Na6BeS4 (P63mc) was studied in r2SCAN shifted to the HSE06 gap, where its energy at which direct absorption first reaches 1 per micrometre equals 3.62 eV, its computed E_onset − Eg equals 0.15 eV, its energy at which direct absorption first reaches 10 per micrometre equals 4.38 eV, its direct contribution to the absorption coefficient at 589 nm equals 0.00 per μm and its η_max of an ideal 0.5 μm thick solar cell (direct transitions only) equals 1.0 %.

AsSCl (P21/c) was studied in r2SCAN+rVV10, where its computed direct band gap equals 2.47 eV.

Within r2SCAN meta-GGA, Ra2LuReO6 (Fm-3m) is found to have a NN Re–O separation of 1.98 Å, a NN Lu–O separation of 2.22 Å and a NN Ra–O separation of 2.97 Å.

Within r2SCAN meta-GGA, Pt3TeO8 (P63mc) is found to have a number of electrons in occupied 2p states per O atom of 4.7 and a mean energy of the filled oxygen 2p states measured from the valence band edge of -5.08 eV.

Within r2SCAN meta-GGA, LuNi4As2 (P42/mnm) is found to have an ε″ (interband, 3 eV) of 9.8 and an ε″ (interband, 5 eV) of 8.5.

Na3Ce2PaS6 (C2/m) was studied in r2SCAN meta-GGA, where its magnetic moment equals 0.33 μ_B/atom.

Sc2ZnSn2 (P4/mbm) was studied in r2SCAN meta-GGA, where its reflectance at 450 nm equals 49 %, its reflectance at 550 nm equals 55 %, its reflectance at 633 nm equals 54 % and its reflectance at 650 nm equals 53 %.

Within r2SCAN meta-GGA, TiSc3Ag3Se8 (R-3m) is found to have a non-SOC r2SCAN band gap of 0.55 eV.

Within r2SCAN meta-GGA, AlNb4SiC2 (P-6m2) is found to have a compression modulus of 196 GPa.

Within r2SCAN meta-GGA, Ba2Au6ZnSn (C2/m) is found to have a reflectance at 450 nm of 57 %, a reflectance at 550 nm of 61 %, a reflectance at 633 nm of 62 % and a reflectance at 650 nm of 63 %.

Within r2SCAN shifted to the HSE06 gap, Cd2P3I (C2/c) is found to have a long-wavelength limit of the optical refractive index n∞ of 2.96, an electronic contribution to the dielectric constant of 8.77, a real part of the complex refractive index at 589 nm of 3.40, a long-wavelength Δn of 0.049, a Δn(589 nm) of 0.091 and an energy at which direct absorption first reaches 1 per micrometre of 2.35 eV.

Within r2SCAN+U, TiCeLiO4 (P4/nmm) is found to have a hull distance of 30 meV per atom and a theoretical density of 5.05 g/cc.